Calculated properties

Ca2PdPt5Al4 (#65); GGA-PBEsol (remark: doubtful); density of states within about 0.4 eV of the Fermi level: 0.266 states/eV per atom
Co2PtSiGe (#38); v2-sregTM; density of states within about 0.4 eV of the Fermi level: 0.581 states/eV per atom; largest spin moment on one atom: 1.213 μB
ScHf5N6 (#12), at 4 GPa; GGA-PBEsol; density of states within about 0.4 eV of the Fermi level: 0.261 states/eV per atom
TaWMo2S8 (#8), -1.2% (100) biaxial strain; MS1; density of states within about 0.4 eV of the Fermi level: 0.260 states/eV per atom